Computed values

KRh4Ge6 [I-42m]; r2SCAN meta-GGA; cell volume per atom: 17.8 Å³/atom
Y(SH)2Cl [P21/m]; r2SCAN meta-GGA; r2SCAN electronic dielectric constant: 4.06
FeIr7 [P4/mmm]; r2SCAN meta-GGA; bulk elastic modulus: 339 GPa
La2Ni2I [P63/mmc]; r2SCAN+rVV10; weighted surface energy of the Wulff shape: 0.78 J/m^2; dominant facet family's share of the equilibrium crystal shape (ECS) area: 35 %; flatness of the equilibrium crystal shape: 1.844; Wulff shape elongation: 1; equilibrium morphology sphericity: 0.89; energy of formation of a 5 nm nanocrystal: -0.595 eV per atom
dithallium tritelluride [C2/c], (001) face; r2SCAN meta-GGA; E_surf: 0.18 J/m^2
Nb5GaSb2 [I4/mcm], (411) surface; r2SCAN meta-GGA; E_surf: 1.80 J/m^2
Y3GaC3 [Pmma]; r2SCAN+rVV10; surface energy γ of the lowest-energy face in its most stable termination: 1.22 J/m^2; Φ (lowest-energy face, lowest-energy termination): 3.40 eV
TbNiGe [Pnma]; r2SCAN meta-GGA; shear modulus G: 61 GPa; E: 155 GPa